Computed values

film of cubic HfC(100) on rhombohedral CsGeI₃(11-20) / r²SCAN+rVV10 with HSE06 band edges (remark: this method failed a lab check: a barrier's change between two metals on one substrate) / n-SBH -0.0499 eV / p-SBH 1.12 eV
film of orthorhombic CuTe(001) on cubic FeS₂(100) / r²SCAN+rVV10 with HSE06 band edges (remark: this method failed a lab check: a barrier's change between two metals on one substrate) / n-SBH 0.645 eV / p-SBH 1.59 eV